Simulation summary

1. free-standing ZrO2 slab (parent phase: tetragonal P42/nmc, orientation: (112), cation layers: 8), orientation given for a 3.6 × 3.6 × 5.2 Å bulk cell, each surface carrying 5 adsorbed H2O per 37 Å²: one-shot HSE06 on r²SCAN+rVV10 orbitals and geometries (remark: not checked against measurements) bulk energy difference ΔE, parent phase minus monoclinic (P21/c) phase 96.6 meV per cation
2. a free-standing (011) film of 8 cation layers cut from polar orthorhombic (Pca21) HfO2, polar axis c, with 1 × (O replaced by NH) on each face per 37 Å² cell: one-shot HSE06 on r²SCAN+rVV10 orbitals and geometries (remark: not checked against measurements) bulk energy difference ΔE, parent phase minus monoclinic (P21/c) phase 71.9 meV per cation
3. polar o-phase (Pca21) Hf0.5Zr0.5O2 (011) film with 8 layers of metal ions and vacuum on both sides, 1 NH3 adsorbed for every 37 Å² of each face, alternately stacked Hf and Zr planes, polar direction parallel to c: r²SCAN+rVV10 (remark: not checked against measurements) bulk energy difference ΔE, parent phase minus monoclinic (P21/c) phase 38.7 meV per cation